Calculated properties

formula	symmetry	system	functional	result
C2 Ge1 Re4 Si1 Y2	Amm2	+0.8% (001) biaxial strain	GGA-PBE	lattice constant a 7.435 Å; lattice constant b 4.000 Å; lattice constant c 10.82 Å; density 10.81 g/cm³; mean distance to the nearest neighbour 2.217 Å; shortest distance from Y to its first shell of neighbours 2.760 Å
I4 Li1 Na3	P-43m	-	DFT-LDA	hole mass (harmonic mean over directions) 1.129 m_e
Br4 Cs1 Cu1 Rb1	I-4m2	-	r²SCAN	net magnetic moment 0.1 μB per atom
Al4 Sr1	I4/mmm	+0.8% (100) biaxial strain	DFT-LDA	lowest optical phonon at the zone centre (negative if imaginary) 58.53 cm⁻¹